Relaxed structures from a DFT study of interstitial N at the perfect basal screw dislocation in GaN (P63mc)

They can include metastable forms and reference structures, such as a clean host or a free molecule. Learned potentials proposed many of the starting structures, and made any amorphous part.

The defect in the perfect supercell (Ga288N289, charge +2, net moment 1 μB), relaxed in r2SCAN:
577
Lattice="16.5425 -15.5511 0 16.5425 15.5511 0 0 0 12.7345" pbc="T T T"
Ga 3.692 -2.611 0.001
N 15.614 -13.611 1.578
Ga 17.469 -12.965 1.58
N 11.951 -11.011 1.585
N 17.461 -11.026 1.586
Ga 15.624 -10.36 1.585
Ga 21.151 -10.345 1.587
N 10.114 -8.419 1.587
N 15.627 -8.417 1.586
N 21.138 -8.405 1.587
Ga 11.95 -7.775 1.587
Ga 17.462 -7.767 1.586
Ga 22.977 -7.771 1.587
N 6.441 -5.829 1.589
N 11.953 -5.826 1.587
N 17.462 -5.821 1.587
N 22.973 -5.822 1.587
Ga 10.117 -5.189 1.588
Ga 15.625 -5.18 1.587
Ga 21.134 -5.182 1.587
Ga 26.638 -5.194 1.586
N 4.6 -3.235 1.591
N 10.115 -3.236 1.589
N 15.625 -3.231 1.587
N 21.134 -3.231 1.587
N 26.639 -3.239 1.586
Ga 6.453 -2.601 1.59
Ga 11.955 -2.596 1.588
Ga 17.462 -2.59 1.587
Ga 22.969 -2.595 1.586
Ga 28.468 -2.608 1.585
N 6.455 -0.645 1.589
N 11.956 -0.643 1.588
N 17.463 -0.638 1.587
N 22.972 -0.642 1.586
N 28.473 -0.647 1.582
N 1.421 -0.341 1.6
Ga 4.643 0.012 1.594
Ga 10.123 -0.006 1.589
Ga 15.627 -0.002 1.588
Ga 21.134 -0.002 1.587
Ga 26.623 -0.005 1.585
Ga 31.752 0.088 1.562
N 10.111 1.947 1.588
N 26.65 1.946 1.585
N 4.602 1.957 1.586
N 15.625 1.953 1.588
N 21.138 1.953 1.587
Ga 6.456 2.596 1.588
Ga 11.951 2.584 1.588
Ga 17.463 2.588 1.588
Ga 22.975 2.586 1.586
Ga 28.478 2.594 1.583
N 6.436 4.543 1.588
N 11.944 4.537 1.588
N 17.462 4.547 1.588
N 22.981 4.54 1.587
Ga 10.108 5.177 1.588
Ga 15.623 5.175 1.588
Ga 21.143 5.172 1.587
Ga 26.651 5.181 1.586
N 10.102 7.13 1.587
N 15.62 7.141 1.588
N 21.146 7.128 1.588
Ga 11.939 7.76 1.587
Ga 17.461 7.76 1.589
Ga 22.986 7.765 1.588
N 11.938 9.717 1.587
N 17.455 9.757 1.592
Ga 15.552 10.254 1.586
Ga 21.153 10.351 1.59
N 15.54 12.222 1.582
Ga 17.412 12.455 1.608
N 16.977 14.549 1.665
N 18.405 -13.563 3.199
Ga 14.69 -12.937 3.195
N 14.707 -11.005 3.176
N 20.226 -10.99 3.179
Ga 12.862 -10.363 3.177
Ga 18.383 -10.359 3.177
N 12.87 -8.417 3.178
N 18.38 -8.416 3.176
N 23.891 -8.417 3.179
Ga 9.197 -7.781 3.18
Ga 14.706 -7.771 3.177
Ga 20.218 -7.769 3.18
N 9.198 -5.829 3.18
N 14.708 -5.824 3.178
N 20.216 -5.822 3.179
N 25.726 -5.829 3.179
Ga 7.364 -5.194 3.182
Ga 12.871 -5.185 3.179
Ga 18.38 -5.179 3.179
Ga 23.888 -5.186 3.179
N 7.359 -3.239 3.182
N 12.87 -3.234 3.18
N 18.38 -3.23 3.179
N 23.888 -3.234 3.179
N 29.388 -3.245 3.18
Ga 3.707 -2.618 3.19
Ga 9.203 -2.6 3.181
Ga 14.708 -2.592 3.179
Ga 20.216 -2.592 3.179
Ga 25.72 -2.6 3.179
N 3.78 -0.656 3.22
N 31.189 -0.659 3.201
N 9.205 -0.646 3.181
N 14.709 -0.64 3.179
N 20.218 -0.639 3.178
N 25.725 -0.646 3.18
Ga 7.38 -0.005 3.184
Ga 12.874 -0.004 3.18
Ga 18.381 -0.001 3.179
Ga 23.884 -0.004 3.179
Ga 29.323 -0.001 3.205
N 7.357 1.947 3.182
N 12.868 1.949 3.18
N 23.895 1.948 3.178
N 29.407 1.945 3.176
N 18.382 1.953 3.179
Ga 3.726 2.633 3.182
Ga 9.201 2.587 3.181
Ga 14.706 2.586 3.179
Ga 20.219 2.588 3.179
Ga 25.728 2.589 3.178
N 9.19 4.539 3.18
N 14.703 4.543 3.179
N 20.221 4.545 3.18
N 25.737 4.54 3.178
Ga 7.357 5.185 3.181
Ga 12.861 5.169 3.18
Ga 18.383 5.176 3.18
Ga 23.898 5.177 3.179
N 12.855 7.123 3.181
N 18.383 7.141 3.181
N 23.901 7.131 3.18
Ga 14.691 7.74 3.192
Ga 20.234 7.75 3.183
Ga 9.186 7.769 3.18
N 14.681 9.697 3.201
N 20.241 9.71 3.185
Ga 12.841 10.346 3.185
Ga 18.41 10.289 3.226
N 18.401 12.279 3.206
Ga 14.673 12.921 3.188
Ga 2.081 0.119 3.473
N 15.628 -13.6 4.763
Ga 17.451 -12.926 4.795
N 11.951 -11.011 4.769
N 17.462 -10.995 4.771
Ga 15.62 -10.354 4.773
Ga 21.146 -10.355 4.778
N 10.115 -8.42 4.771
N 15.624 -8.412 4.769
N 21.136 -8.411 4.772
Ga 11.951 -7.777 4.771
Ga 17.462 -7.77 4.769
Ga 22.975 -7.774 4.771
N 6.445 -5.831 4.775
N 11.953 -5.827 4.771
N 17.462 -5.823 4.769
N 22.972 -5.824 4.771
Ga 10.117 -5.19 4.772
Ga 15.625 -5.182 4.77
Ga 21.134 -5.182 4.771
Ga 26.638 -5.194 4.773
N 4.607 -3.243 4.781
N 10.115 -3.237 4.773
N 15.625 -3.232 4.771
N 21.134 -3.231 4.77
N 26.64 -3.24 4.772
Ga 6.456 -2.608 4.779
Ga 11.955 -2.596 4.772
Ga 17.462 -2.591 4.77
Ga 22.969 -2.595 4.771
Ga 28.47 -2.61 4.778
N 6.483 -0.653 4.788
N 28.465 -0.654 4.787
N 0.933 -0.644 4.776
N 11.956 -0.644 4.772
N 17.463 -0.639 4.77
N 22.972 -0.642 4.771
Ga 4.685 -0.002 4.825
Ga 10.123 -0.006 4.774
Ga 15.627 -0.002 4.771
Ga 21.134 -0.002 4.771
Ga 26.624 -0.004 4.778
Ga 32.166 0.008 4.768
N 4.607 1.948 4.776
N 10.112 1.947 4.773
N 26.651 1.947 4.769
N 15.625 1.952 4.771
N 21.138 1.952 4.771
Ga 6.454 2.596 4.777
Ga 11.952 2.584 4.773
Ga 17.463 2.587 4.771
Ga 22.975 2.587 4.771
Ga 28.48 2.594 4.774
N 6.434 4.543 4.772
N 11.945 4.538 4.773
N 17.464 4.544 4.771
N 22.98 4.54 4.771
Ga 10.109 5.177 4.772
Ga 15.623 5.167 4.775
Ga 21.142 5.173 4.774
Ga 26.652 5.181 4.77
N 10.103 7.13 4.772
N 15.622 7.123 4.777
N 21.145 7.129 4.776
Ga 17.458 7.748 4.783
Ga 11.939 7.763 4.774
Ga 22.985 7.764 4.774
N 11.935 9.719 4.776
N 17.455 9.71 4.789
Ga 15.617 10.346 4.777
Ga 21.157 10.35 4.784
N 15.627 12.315 4.763
Ga 17.462 12.94 4.78
N 31.252 -0.646 6.349
N 18.385 -13.605 6.361
Ga 14.698 -12.957 6.364
N 14.707 -11.011 6.359
N 20.219 -11.008 6.362
Ga 12.866 -10.367 6.362
Ga 18.386 -10.355 6.365
N 12.871 -8.419 6.362
N 18.381 -8.412 6.362
N 23.891 -8.418 6.363
Ga 9.197 -7.782 6.364
Ga 14.705 -7.771 6.362
Ga 20.219 -7.769 6.364
N 9.199 -5.83 6.365
N 14.708 -5.823 6.362
N 20.216 -5.821 6.362
N 25.725 -5.829 6.364
Ga 7.365 -5.195 6.368
Ga 12.871 -5.185 6.363
Ga 18.379 -5.18 6.362
Ga 23.887 -5.187 6.363
N 7.362 -3.241 6.371
N 12.871 -3.234 6.363
N 18.379 -3.23 6.362
N 23.888 -3.235 6.363
N 29.408 -3.239 6.36
Ga 3.687 -2.605 6.37
Ga 9.204 -2.601 6.367
Ga 14.708 -2.593 6.362
Ga 20.215 -2.592 6.362
Ga 25.721 -2.6 6.364
N 3.685 -0.644 6.37
N 9.211 -0.647 6.37
N 14.71 -0.641 6.362
N 20.217 -0.64 6.361
N 25.723 -0.647 6.366
Ga 1.849 -0.003 6.405
Ga 7.388 -0.005 6.38
Ga 12.875 -0.005 6.364
Ga 18.38 -0.002 6.362
Ga 23.884 -0.004 6.364
Ga 29.403 -0.006 6.363
N 7.36 1.947 6.368
N 12.869 1.948 6.364
N 23.895 1.949 6.362
N 29.411 1.945 6.358
N 18.381 1.952 6.363
Ga 3.686 2.597 6.367
Ga 9.201 2.589 6.366
Ga 14.707 2.584 6.364
Ga 20.219 2.586 6.363
Ga 25.729 2.588 6.363
N 9.19 4.54 6.364
N 14.703 4.539 6.365
N 20.222 4.541 6.364
N 25.737 4.539 6.362
Ga 7.356 5.183 6.365
Ga 12.866 5.175 6.364
Ga 18.384 5.172 6.366
Ga 23.898 5.177 6.363
N 12.863 7.13 6.363
N 18.385 7.129 6.368
N 23.901 7.131 6.365
Ga 9.185 7.769 6.364
Ga 14.699 7.762 6.366
Ga 20.224 7.763 6.366
N 14.7 9.722 6.364
N 20.221 9.722 6.367
Ga 12.858 10.354 6.364
Ga 18.386 10.352 6.374
N 18.384 12.315 6.365
Ga 14.698 12.948 6.362
N 15.627 -13.604 7.95
N 28.489 -0.648 7.948
Ga 32.156 -0.003 7.949
Ga 17.46 -12.951 7.951
N 11.951 -11.013 7.952
N 17.463 -11.007 7.952
Ga 15.624 -10.362 7.952
Ga 21.142 -10.364 7.954
N 10.115 -8.42 7.955
N 15.625 -8.415 7.953
N 21.135 -8.416 7.954
Ga 11.951 -7.777 7.954
Ga 17.461 -7.767 7.952
Ga 22.973 -7.776 7.954
N 6.438 -5.83 7.957
N 11.954 -5.827 7.955
N 17.462 -5.82 7.954
N 22.97 -5.826 7.954
Ga 10.118 -5.191 7.956
Ga 15.625 -5.18 7.954
Ga 21.134 -5.181 7.954
Ga 26.644 -5.192 7.953
N 4.6 -3.237 7.961
N 10.117 -3.238 7.958
N 15.625 -3.231 7.955
N 21.132 -3.231 7.954
N 26.648 -3.238 7.952
Ga 6.445 -2.602 7.959
Ga 11.956 -2.597 7.956
Ga 17.462 -2.591 7.954
Ga 22.967 -2.595 7.953
Ga 28.481 -2.603 7.952
N 0.91 -0.654 7.958
N 6.443 -0.646 7.959
N 11.96 -0.645 7.957
N 17.464 -0.639 7.954
N 22.968 -0.643 7.952
Ga 4.615 -0.003 7.961
Ga 10.13 -0.005 7.958
Ga 15.627 -0.004 7.955
Ga 21.131 -0.003 7.954
Ga 26.644 -0.006 7.951
N 4.599 1.948 7.956
N 10.115 1.947 7.956
N 15.625 1.949 7.955
N 26.653 1.946 7.952
N 21.138 1.95 7.954
Ga 6.443 2.592 7.956
Ga 11.954 2.586 7.955
Ga 17.462 2.585 7.955
Ga 22.974 2.588 7.953
Ga 28.485 2.589 7.951
N 6.432 4.541 7.955
N 11.947 4.54 7.955
N 17.462 4.541 7.955
N 22.979 4.541 7.954
Ga 10.111 5.178 7.955
Ga 15.624 5.174 7.955
Ga 21.141 5.176 7.955
Ga 26.653 5.18 7.953
N 10.106 7.131 7.954
N 15.624 7.132 7.955
N 21.142 7.132 7.957
Ga 11.942 7.766 7.954
Ga 17.462 7.763 7.957
Ga 22.982 7.766 7.956
N 11.942 9.721 7.953
N 17.46 9.724 7.958
Ga 15.619 10.354 7.955
Ga 21.147 10.355 7.958
N 15.622 12.313 7.953
Ga 17.459 12.938 7.959
N 18.383 -13.602 9.542
Ga 14.696 -12.955 9.535
N 14.706 -11.009 9.543
N 20.218 -11.007 9.547
Ga 12.865 -10.366 9.542
Ga 18.386 -10.35 9.538
N 12.87 -8.418 9.545
N 18.381 -8.408 9.543
N 23.89 -8.418 9.545
Ga 9.196 -7.782 9.546
Ga 14.705 -7.77 9.543
Ga 20.219 -7.767 9.543
N 9.198 -5.829 9.547
N 14.708 -5.822 9.546
N 20.217 -5.82 9.545
N 25.725 -5.829 9.543
Ga 7.364 -5.194 9.546
Ga 12.871 -5.185 9.547
Ga 18.379 -5.18 9.546
Ga 23.887 -5.187 9.544
N 7.359 -3.24 9.549
N 12.871 -3.234 9.548
N 18.379 -3.23 9.546
N 23.887 -3.235 9.544
N 29.407 -3.239 9.544
Ga 3.683 -2.603 9.55
Ga 9.202 -2.6 9.548
Ga 14.709 -2.593 9.547
Ga 20.215 -2.592 9.546
Ga 25.72 -2.6 9.541
N 9.206 -0.647 9.546
N 14.71 -0.641 9.548
N 20.217 -0.64 9.546
N 25.72 -0.647 9.535
N 31.247 -0.645 9.544
Ga 1.843 -0.001 9.513
Ga 7.381 -0.005 9.541
Ga 12.876 -0.005 9.548
Ga 18.38 -0.002 9.546
Ga 23.882 -0.004 9.541
Ga 29.398 -0.006 9.535
N 7.359 1.947 9.546
N 12.869 1.948 9.547
N 23.894 1.949 9.544
N 29.409 1.945 9.543
N 18.381 1.952 9.547
Ga 3.684 2.599 9.543
Ga 9.2 2.588 9.546
Ga 14.707 2.584 9.546
Ga 20.219 2.586 9.546
Ga 25.728 2.589 9.542
N 9.19 4.54 9.546
N 14.704 4.539 9.545
N 20.221 4.541 9.546
N 25.737 4.54 9.545
Ga 7.356 5.183 9.545
Ga 12.866 5.175 9.546
Ga 18.384 5.173 9.545
Ga 23.897 5.178 9.546
N 12.863 7.13 9.545
N 18.384 7.13 9.545
N 23.901 7.131 9.547
Ga 9.185 7.769 9.544
Ga 14.699 7.762 9.543
Ga 20.223 7.764 9.547
N 14.7 9.722 9.544
N 20.22 9.724 9.55
Ga 12.857 10.354 9.543
Ga 18.385 10.354 9.543
Ga 14.695 12.948 9.54
N 3.679 -0.643 9.552
N 18.381 12.318 9.557
N 15.626 -13.596 11.134
Ga 17.448 -12.911 11.102
N 11.95 -11.01 11.136
N 17.459 -10.984 11.13
Ga 21.146 -10.352 11.13
Ga 15.618 -10.349 11.13
N 10.114 -8.419 11.138
N 15.623 -8.408 11.136
N 21.136 -8.409 11.135
Ga 11.951 -7.776 11.136
Ga 17.462 -7.769 11.137
Ga 22.976 -7.773 11.137
N 6.441 -5.828 11.139
N 11.953 -5.826 11.138
N 17.463 -5.822 11.138
N 22.972 -5.824 11.137
Ga 10.117 -5.19 11.139
Ga 15.625 -5.182 11.138
Ga 21.134 -5.182 11.137
Ga 26.637 -5.195 11.134
N 4.597 -3.237 11.144
N 10.115 -3.237 11.14
N 15.625 -3.232 11.139
N 21.134 -3.231 11.137
N 26.638 -3.241 11.133
Ga 6.449 -2.607 11.14
Ga 11.955 -2.596 11.139
Ga 17.462 -2.591 11.138
Ga 22.969 -2.594 11.136
Ga 28.467 -2.61 11.125
N 6.466 -0.651 11.135
N 28.455 -0.654 11.107
N 0.919 -0.638 11.143
N 11.955 -0.643 11.139
N 17.463 -0.639 11.139
N 22.972 -0.642 11.135
Ga 4.665 0.001 11.103
Ga 10.123 -0.006 11.139
Ga 15.627 -0.002 11.139
Ga 21.133 -0.002 11.137
Ga 26.619 -0.004 11.123
Ga 32.153 0.012 11.125
N 10.112 1.947 11.139
N 26.649 1.947 11.135
N 4.605 1.95 11.136
N 15.625 1.952 11.139
N 21.138 1.952 11.138
Ga 6.453 2.596 11.135
Ga 11.952 2.585 11.138
Ga 17.464 2.587 11.139
Ga 22.975 2.587 11.137
Ga 28.478 2.595 11.127
N 6.434 4.543 11.137
N 11.945 4.538 11.137
N 17.464 4.544 11.139
N 22.98 4.541 11.138
Ga 10.109 5.177 11.137
Ga 15.623 5.168 11.135
Ga 21.142 5.174 11.136
Ga 26.651 5.181 11.136
N 10.103 7.13 11.137
N 15.622 7.124 11.133
N 21.144 7.131 11.137
Ga 11.938 7.762 11.134
Ga 17.458 7.75 11.131
Ga 22.984 7.766 11.138
N 11.934 9.718 11.131
N 17.454 9.713 11.128
Ga 15.616 10.347 11.132
Ga 21.153 10.354 11.134
N 15.623 12.315 11.14
Ga 17.455 12.945 11.141
Ga 2.035 0.153 12.457
N 18.405 -13.528 12.692
Ga 14.687 -12.932 12.701
N 14.706 -11.001 12.726
N 20.228 -10.982 12.73
Ga 12.86 -10.361 12.727
Ga 18.383 -10.358 12.728
N 12.87 -8.416 12.729
N 18.38 -8.415 12.731
N 23.89 -8.417 12.729
Ga 9.197 -7.781 12.73
Ga 14.705 -7.77 12.729
Ga 20.218 -7.769 12.728
N 9.197 -5.828 12.731
N 14.708 -5.823 12.73
N 20.216 -5.821 12.729
N 25.726 -5.829 12.728
Ga 7.363 -5.194 12.731
Ga 12.87 -5.184 12.73
Ga 18.38 -5.179 12.729
Ga 23.888 -5.186 12.728
N 7.359 -3.238 12.733
N 12.87 -3.234 12.731
N 18.38 -3.23 12.73
N 23.887 -3.234 12.728
N 29.385 -3.247 12.723
Ga 9.203 -2.599 12.731
Ga 14.708 -2.593 12.73
Ga 20.216 -2.591 12.729
Ga 25.72 -2.6 12.726
N 31.168 -0.662 12.678
N 3.735 -0.645 12.717
N 9.204 -0.646 12.732
N 14.709 -0.64 12.73
N 20.218 -0.639 12.729
N 25.724 -0.645 12.724
Ga 7.379 -0.004 12.731
Ga 12.874 -0.004 12.731
Ga 18.381 -0.001 12.73
Ga 23.883 -0.004 12.727
Ga 29.314 -0.002 12.688
N 7.357 1.948 12.729
N 12.868 1.949 12.73
N 23.894 1.948 12.729
N 29.405 1.945 12.725
N 18.382 1.953 12.731
Ga 3.725 2.642 12.725
Ga 9.201 2.588 12.73
Ga 14.707 2.586 12.731
Ga 20.219 2.588 12.729
Ga 25.727 2.589 12.727
N 9.189 4.539 12.73
N 14.704 4.543 12.731
N 20.22 4.545 12.73
N 25.737 4.54 12.729
Ga 7.356 5.185 12.729
Ga 12.861 5.169 12.73
Ga 18.382 5.176 12.731
Ga 23.897 5.178 12.729
N 12.855 7.123 12.728
N 18.382 7.142 12.732
N 23.901 7.132 12.73
Ga 14.69 7.739 12.717
Ga 9.186 7.769 12.729
Ga 20.232 7.753 12.73
N 14.68 9.697 12.707
N 20.235 9.715 12.731
Ga 12.839 10.345 12.722
Ga 18.404 10.296 12.694
N 18.384 12.292 12.728
Ga 14.668 12.921 12.711
